{"formula": "gold(I) chloride", "sg": "I4₁/amd", "case": "mobile electrons", "xc": "HSE06 with spin–orbit coupling", "thermopower at 600 K for a doping level of 1e+18 cm⁻³ [μV/K]": -362, "thermopower at 600 K for a doping level of 1e+19 cm⁻³ [μV/K]": -179, "thermopower at 600 K for a doping level of 1e+20 cm⁻³ [μV/K]": -52}
{"formula": "KCd(NO₂)₃", "sg": "R3", "xc": "r2SCAN", "ωLO,max [cm⁻¹]": 1396}
{"formula": "β-yttrium fluoride", "xc": "r2SCAN", "rms vibrational amplitude of yttrium along a single axis at T = 298 K [angstrom]": 0.066, "rms vibrational amplitude of fluorine along a single axis at T = 298 K [angstrom]": 0.091}
{"formula": "CdBeTe2", "sg": "I-42d", "xc": "r²SCAN+rVV10", "average phonon frequency of the Cd atoms [cm⁻¹]": 99, "average phonon frequency of the Be atoms [cm⁻¹]": 415, "average phonon frequency of the Te atoms [cm⁻¹]": 114}
{"formula": "Mg4Te3S", "sg": "Pmm2", "xc": "r²SCAN and r²SCAN+rVV10", "refractive index for light polarized along the a axis": 2.187, "index of refraction for b-polarized light": 2.188, "nc": 2.186}
{"formula": "grossite (calcium dialuminate)", "case": "mobile electrons", "xc": "HSE06 with spin–orbit coupling", "peak thermoelectric power factor per relaxation time at room temperature [×10¹⁰ W/(m K² s)]": 2.8, "peak thermoelectric power factor per relaxation time at 600 K [×10¹⁰ W/(m K² s)]": 7.7, "peak thermoelectric power factor per relaxation time at 900 K [×10¹⁰ W/(m K² s)]": 14}
{"formula": "vanadium monotelluride", "sg": "P4/nmm", "case": "at 300 K", "xc": "r²SCAN+rVV10", "third-order force as a percentage of the second-order force for classical thermal displacements": 16, "4ph percentage of the scattering rate of heat-carrying modes": 8, "off-diagonal contribution to lattice thermal conductivity in percent": 0.00}
{"formula": "black dioptase (copper metasilicate)", "case": "at 600 K", "xc": "r2SCAN", "phonon frequency below which 50% of the heat is carried for a grain size of 100 nm [cm⁻¹]": 63, "phonon frequency below which 90% of the heat is carried for a grain size of 100 nm [cm⁻¹]": 226}
{"formula": "Cu₂HgGeSeS₃", "sg": "Cm", "xc": "r²SCAN with spin–orbit coupling", "remark": "The undoped crystal's own electrons and holes change the coefficient by 10 μV/K or more up to 10¹⁸ per cm³ at 300 K, up to 10¹⁹ at 600 K and up to 10²⁰ at 900 K, and the second set's often at heavier doping and lower temperature too. Those values, of which some even have their sign reversed, hang on the gap, and on giving electrons and holes the same relaxation time. r2SCAN usually makes a gap too narrow. HSE06 gives these bands a gap of 0.95 eV", "smallest principal value of intrinsic σ/τ at room temperature [×10¹⁸ per Ω m s]": 0.020, "smallest principal value of intrinsic σ/τ at 600 K [×10¹⁸ per Ω m s]": 0.45, "smallest principal value of intrinsic σ/τ at 900 K [×10¹⁸ per Ω m s]": 1.6}
{"formula": "ZrSe3", "sg": "Cmcm", "xc": "r²SCAN with spin–orbit coupling", "remark": "The undoped crystal's own electrons and holes change the coefficient by 10 μV/K or more up to 10¹⁹ per cm³ at 600 K and up to 10²⁰ at 900 K, and the second set's often at heavier doping and lower temperature too. Those values, of which some even have their sign reversed, hang on the gap, and on giving electrons and holes the same relaxation time. r2SCAN usually makes a gap too narrow. HSE06 gives these bands a gap of 0.91 eV", "intrinsic thermopower at room temperature with a scattering rate proportional to the density of states [μV/K]": -378, "intrinsic thermopower at 600 K with a scattering rate proportional to the density of states [μV/K]": -264, "intrinsic thermopower at 900 K with a scattering rate proportional to the density of states [μV/K]": -231}
{"formula": "BaSb₂", "sg": "P2₁/m", "case": "mobile electrons", "xc": "r²SCAN with spin–orbit coupling", "remark": "The undoped crystal's own electrons and holes change the coefficient by 10 μV/K or more up to 10²⁰ per cm³ at 300 K, up to 10²⁰ at 600 K and up to 10²¹ at 900 K, and the second set's often at heavier doping and lower temperature too. Those values hang on the overlap, and on giving electrons and holes the same relaxation time. r2SCAN can close a real gap", "thermopower at 900 K for a doping level of 1e+18 cm⁻³ [μV/K]": -35, "thermopower at 900 K for a doping level of 1e+19 cm⁻³ [μV/K]": -38, "thermopower at 900 K for a doping level of 1e+20 cm⁻³ [μV/K]": -65, "thermopower at 900 K for a doping level of 1e+21 cm⁻³ [μV/K]": -101}
{"formula": "SrMoSiO₅", "sg": "C2/c", "xc": "r²SCAN+U and PBEsol+U", "ωLO,max [cm⁻¹]": 975}